First-principles data

BiRuSbO6 (0001) surface (P-31c, no. 163), a half layer of Bi termination above 3 O, from the bulk band edges by HSE -> electron affinity 3.27 eV
La5Gd3O12 (01-1) surface (P1, no. 1), O termination above LaO2, from the bulk band edges by r²SCAN -> ionization potential 4.47 eV